DFT results

Ag<sub>3</sub>Bi<sub>3</sub>TiSe<sub>8</sub> (R-3m) by r2SCAN+rVV10 => Ti–Se nearest-neighbor distance 2.62 angstrom, Ag–Se nearest-neighbor distance 2.80 angstrom, Bi–Se nearest-neighbor distance 2.92 angstrom
Ca<sub>2</sub>ZrMoO<sub>6</sub> (P2<sub>1</sub>/c) by r2SCAN+U => Mo–O nearest-neighbor distance 2.02 angstrom, Zr–O nearest-neighbor distance 2.06 angstrom, Ca–O nearest-neighbor distance 2.34 angstrom
Rb3KMg2Cl8 (P-3m1) by r2SCAN+rVV10 => Mg–Cl nearest-neighbor distance 2.27 angstrom, K–Cl nearest-neighbor distance 2.91 angstrom, Rb–Cl nearest-neighbor distance 3.09 angstrom
Fr<sub>2</sub>CuCrSe<sub>4</sub> (Fddd) by r2SCAN+rVV10 => Cr–Se nearest-neighbor distance 2.29 angstrom, Cu–Se nearest-neighbor distance 2.39 angstrom, Fr–Se nearest-neighbor distance 3.64 angstrom
Ba<sub>12</sub>PtAu<sub>6</sub> (R-3) by DFT-r2SCAN => Ba–Pt nearest-neighbor distance 3.10 angstrom, Ba–Au nearest-neighbor distance 3.22 angstrom
Ac2MgMnO6 (Fm-3m) by r2SCAN+U => Mn–O nearest-neighbor distance 1.90 angstrom, Mg–O nearest-neighbor distance 2.03 angstrom, Ac–O nearest-neighbor distance 2.78 angstrom
Ca<sub>3</sub>Fe<sub>2</sub>(SeO<sub>3</sub>)<sub>6</sub> (R-3c) by r2SCAN+U => Se–O nearest-neighbor distance 1.67 angstrom, Fe–O nearest-neighbor distance 2.01 angstrom, Ca–O nearest-neighbor distance 2.43 angstrom
Ca<sub>3</sub>Mg (Pm-3m) by DFT-r2SCAN => smallest calcium–calcium separation d<sub>min</sub> 3.73 angstrom, Ca–Mg nearest-neighbor distance 3.73 angstrom
CoCuSn<sub>4</sub> (P4/mmm) by DFT-r2SCAN => Co–Sn nearest-neighbor distance 2.70 angstrom, Cu–Sn nearest-neighbor distance 2.74 angstrom
GeV<sub>2</sub>Br<sub>6</sub> (C2/m) by r2SCAN+U+rVV10 => V–Br nearest-neighbor distance 2.65 angstrom, Ge–Br nearest-neighbor distance 2.78 angstrom
CsPuCl<sub>5</sub> (C2/c) by r2SCAN+rVV10 => Pu–Cl nearest-neighbor distance 2.54 angstrom, Cs–Cl nearest-neighbor distance 3.55 angstrom
Sc<sub>3</sub>Ru<sub>2</sub>RhGa<sub>3</sub> (P-62m) by DFT-r2SCAN => Rh–Ga nearest-neighbor distance 2.59 angstrom, Ru–Ga nearest-neighbor distance 2.62 angstrom, Sc–Ru nearest-neighbor distance 2.77 angstrom
MoO(OH) (P2<sub>1</sub>/m) by r2SCAN+U+rVV10 => O–H nearest-neighbor distance 1.04 angstrom, Mo–O nearest-neighbor distance 2.11 angstrom
SrRhCu<sub>2</sub>Ga<sub>4</sub> (R-3m) by DFT-r2SCAN => Cu–Ga nearest-neighbor distance 2.51 angstrom, Rh–Ga nearest-neighbor distance 2.59 angstrom, Sr–Ga nearest-neighbor distance 3.22 angstrom
Ni<sub>9</sub>Rh<sub>2</sub>Cu (P4/mmm) by DFT-r2SCAN => Ni–Cu nearest-neighbor distance 2.48 angstrom, smallest nickel–nickel separation d<sub>min</sub> 2.48 angstrom, Ni–Rh nearest-neighbor distance 2.51 angstrom
Ca<sub>5</sub>GaSi<sub>2</sub> (I4/mcm) by DFT-r2SCAN => smallest silicon–silicon separation d<sub>min</sub> 2.41 angstrom, Ca–Si nearest-neighbor distance 3.09 angstrom, Ca–Ga nearest-neighbor distance 3.29 angstrom
ScPaCl6 (C2/m, no. 12) by r2SCAN+rVV10 => Sc–Cl nearest-neighbor distance 2.53 angstrom, Pa–Cl nearest-neighbor distance 2.70 angstrom
NiPtO<sub>4</sub> (Cmmm) by r2SCAN+U => Pt–O nearest-neighbor distance 1.91 angstrom, Ni–O nearest-neighbor distance 1.96 angstrom
YNi3Ga2 (P6/mmm) by DFT-r2SCAN => Ni–Ga nearest-neighbor distance 2.42 angstrom, smallest nickel–nickel separation d<sub>min</sub> 2.47 angstrom, Y–Ni nearest-neighbor distance 2.76 angstrom, Y–Ga nearest-neighbor distance 3.04 angstrom
CsPbPaS<sub>4</sub> (Imma) by r2SCAN+rVV10 => Pa–S nearest-neighbor distance 2.57 angstrom, Pb–S nearest-neighbor distance 2.95 angstrom, Cs–S nearest-neighbor distance 3.28 angstrom
C<sub>14</sub>H<sub>19</sub>ClO (P2<sub>1</sub>/m) by r2SCAN+rVV10 => C–H nearest-neighbor distance 1.08 angstrom, C–O nearest-neighbor distance 1.22 angstrom, smallest carbon–carbon separation d<sub>min</sub> 1.38 angstrom, C–Cl nearest-neighbor distance 1.81 angstrom
SrIr2Sb2 (P21/m) by DFT-r2SCAN => Ir–Sb nearest-neighbor distance 2.63 angstrom, Sr–Ir nearest-neighbor distance 3.18 angstrom
SrRhPtSn<sub>2</sub> (P4/nmm) by DFT-r2SCAN => Rh–Sn nearest-neighbor distance 2.63 angstrom, Pt–Sn nearest-neighbor distance 2.69 angstrom, Sr–Pt nearest-neighbor distance 3.47 angstrom
Y<sub>3</sub>SbO<sub>7</sub> (P-1) by DFT-r2SCAN => Sb–O nearest-neighbor distance 1.95 angstrom, Y–O nearest-neighbor distance 2.18 angstrom
Cu<sub>6</sub>GaSi (Pmm2) by DFT-r2SCAN => smallest copper–copper separation d<sub>min</sub> 2.51 angstrom, Cu–Si nearest-neighbor distance 2.52 angstrom, Cu–Ga nearest-neighbor distance 2.54 angstrom
SrPtSn (C2/m) by DFT-r2SCAN => Pt–Sn nearest-neighbor distance 2.64 angstrom, Sr–Pt nearest-neighbor distance 3.01 angstrom
BaNiPu<sub>2</sub>N<sub>4</sub> (Cmcm) by DFT-r2SCAN => Ni–N nearest-neighbor distance 1.93 angstrom, Pu–N nearest-neighbor distance 2.27 angstrom, Ba–N nearest-neighbor distance 2.84 angstrom
Mn<sub>9</sub>Fe<sub>4</sub>O<sub>24</sub> (Cm) by r2SCAN+U => Mn–O nearest-neighbor distance 1.82 angstrom, Fe–O nearest-neighbor distance 1.87 angstrom
Ba6N3HBr2 (P-3m1) by r2SCAN+rVV10 => Ba–N nearest-neighbor distance 2.77 angstrom, Ba–H nearest-neighbor distance 3.01 angstrom, Ba–Br nearest-neighbor distance 3.42 angstrom
Zr<sub>5</sub>Al<sub>4</sub> (P6<sub>3</sub>/mcm) by DFT-r2SCAN => Zr–Al nearest-neighbor distance 2.85 angstrom, smallest zirconium–zirconium separation d<sub>min</sub> 2.90 angstrom
Bi<sub>3</sub>Se<sub>4</sub> (Cmmm) by r2SCAN+rVV10 => Bi–Se nearest-neighbor distance 2.92 angstrom
CsTl<sub>2</sub>CaCl<sub>5</sub> (Immm) by r2SCAN+rVV10 => Ca–Cl nearest-neighbor distance 2.60 angstrom, Tl–Cl nearest-neighbor distance 3.09 angstrom, Cs–Cl nearest-neighbor distance 3.75 angstrom